SiMe2(NMe2)2 adsorbed on amorphous InGaZnO4 with 6.9 OH per nm² (molecular adsorption, coverage 0.86 nm⁻²) was studied in RPBE-D3//r²SCAN+rVV10 (remark: not checked against measurements; one small patch, and a learned potential made the glass; the surface is metastable, as it has a lower form; a bond of the surface opens), where its Ead (negative values indicate attraction to the surface) equals -1.43 eV.